DFT results

orthorhombic RuMo3Nb4 (Pmmm), -1% biaxial strain in the (001) plane by DFT (PBEsol) → density of states within about 0.2 eV of the Fermi energy 0.575 states/eV per atom, strain energy 4.075 meV/atom, direction-averaged in-plane stress σip (positive for tension) -3.989 GPa
orthorhombic HgGe2SnSe4 (Cmmm), on the lattice of HgGe2SnS4 by rMS-RPBEl → density of states within about 0.2 eV of the Fermi energy 0.285 states/eV per atom
tetragonal AlAgOSe (P4/nmm) by r²SCAN+rVV10 → density of states within about 0.2 eV of the Fermi energy 0.123 states/eV per atom
tetragonal Au2Ag5 (I4/mmm) by r2SCAN meta-GGA → density of states within about 0.2 eV of the Fermi energy 0.270 states/eV per atom, shear modulus (VRH average) 28.86 GPa, Hill-averaged Young's modulus 79.89 GPa, C11 159.6 GPa, C12 76.09 GPa, C13 106.8 GPa
MnFeF6 (R-3), on the lattice of MnNiF6 by DFT (PBEsol) → density of states within about 0.2 eV of the Fermi energy 0.697 states/eV per atom, spin polarization near the Fermi level -94.87 %, shear modulus (VRH average) 38.02 GPa, Hill-averaged Young's modulus 84.16 GPa, C11 75.95 GPa, C12 -16.04 GPa
monoclinic GePS (C2/m) by vdW-DF-cx → density of states within about 0.2 eV of the Fermi energy 0.306 states/eV per atom
monoclinic In4CuCo2 (C2/m) by DFT (PBEsol) → density of states within about 0.2 eV of the Fermi energy 0.768 states/eV per atom, spin polarization near the Fermi level -49.81 %, maximum site-projected spin moment 1.033 Bohr magnetons
orthorhombic Au3Zr (Pmmn) by WC → density of states within about 0.2 eV of the Fermi energy 0.504 states/eV per atom
YInCu2O2Se2 (P4mm) by r2SCAN meta-GGA → density of states within about 0.2 eV of the Fermi energy 0.187 states/eV per atom
cubic InAuTi6 (Pm-3), at 1.5 GPa by TM (remark: doubtful: the average over energy may be far from the value at the Fermi level itself, and can even change the other way) → density of states within about 0.2 eV of the Fermi energy 1.028 states/eV per atom
monoclinic NbRb2Br2I4 (C2/m), +1.5% uniaxial strain along [100], other dimensions held by DFT (PBEsol) → density of states within about 0.2 eV of the Fermi energy 1.001 states/eV per atom
monoclinic NiFe3 (P2/m), +2% uniaxial strain along [100], other dimensions held by DFT (PBEsol) → density of states within about 0.2 eV of the Fermi energy 0.968 states/eV per atom, mean Fermi speed 2.739 10⁵ m/s, spin polarization near the Fermi level -45.16 %, maximum site-projected spin moment 2.501 Bohr magnetons, uniaxial stress σ (positive in tension) 7.094 GPa
tetragonal VRb2Br5 (I4mm), -2.4% uniaxial strain along [001] by r2SCAN meta-GGA (remark: doubtful: the average over energy may be far from the value at the Fermi level itself, and can even change the other way) → density of states within about 0.2 eV of the Fermi energy 0.696 states/eV per atom
A15 niobium-germanium (Pm-3n) by SG4 (remark: doubtful: the average over energy may be far from the value at the Fermi level itself, and can even change the other way) → density of states within about 0.2 eV of the Fermi energy 1.405 states/eV per atom
tetragonal GePbC (I-4m2) by LAK → density of states within about 0.2 eV of the Fermi energy 0.541 states/eV per atom
orthorhombic plutonium (Fddd) by DFT (PBEsol) → density of states within about 0.2 eV of the Fermi energy 1.984 states/eV per atom, mean Fermi speed 2.512 10⁵ m/s